DFT results

HfPd2In (No. 123), (001)-plane biaxial strain: +1.6%, cell clamped out of plane by DFT (r2SCAN) → electronic DOS in a window of about ±0.2 eV centered on the Fermi energy 0.480 states/eV per atom, average Fermi velocity 4.203 10⁵ m/s, strain energy per atom 8.578 meV per atom, average in-plane stress (σxx + σyy)/2 (tensile > 0) 4.510 GPa
MoIrCo5Al (No. 38), -1.5% biaxial strain parallel to (100) by DFT (r2SCAN) (remark: doubtful: the average over energy may be far from the value at the Fermi level itself, and can even change the other way) → electronic DOS in a window of about ±0.2 eV centered on the Fermi energy 1.083 states/eV per atom